DFT results

According to RPBE//rev-vdW-DF2, SiH3Cl(ads) → SiH3(ads) + Cl(ads) on Si-terminated CoSi2(111) at an EtCp precoverage of 3.4 nm⁻² (1.49 nm² cell) (remark: the layer rearranges into a lower form than its reference; the surface itself rearranges; the layer has a lower arrangement that the search missed; no saddle, and the path may rise further) has an energy at the proposed path's maximum minus that of the non-interacting adsorbed products of 3.09 eV.
According to rev-vdW-DF2, the dissociation of adsorbed SiH4 into adsorbed SiH3 and H on Si-precovered Ru(10-15) (5.9 Si atoms per nm²) (1.35 nm² cell) (remark: this method missed its lab check on clean surfaces' barriers; no saddle was found on the path) has an energy at the proposed path's maximum minus that of the non-interacting adsorbed products of 1.10 eV and an energy of the highest point on the proposed path relative to the gas-phase reactant of -1.93 eV.
At the r²SCAN+rVV10//rev-vdW-DF2 level, the surface reaction SiH2Cl2_ad → SiHCl2_ad + H_ad on Si-terminated NbSi2(10-12) in the presence of 16.3 coadsorbed F per nm² (1.53 nm² cell) (remark: the same calculation in rev-vdW-DF2 missed its lab check on clean surfaces' barriers; the surface itself rearranges; the layer rearranges into a higher form than its reference, and a lower one may exist; an adsorbed state may be short-lived; the layer has a lower arrangement that the search missed; counts from the reactant's rearranged layer; may include a further rebuilding of the surface; no saddle, and the path may rise further) shows an energy at the proposed path's maximum minus that of the non-interacting adsorbed products of 0.19 eV.